Calculated properties

Pb4Sn3S6Se [Cm], cadmium atom occupying a lead lattice site (site 1 of 4), 1-in-12 replacement
functional: MACE-MPA-0 (machine-learned potential)
substitution energy: 0.2 eV

Ba2MgCd [P4/mmm]
functional: LDA
electronic DOS in a window of about ±0.4 eV centered on the Fermi energy: 0.888 states/eV per atom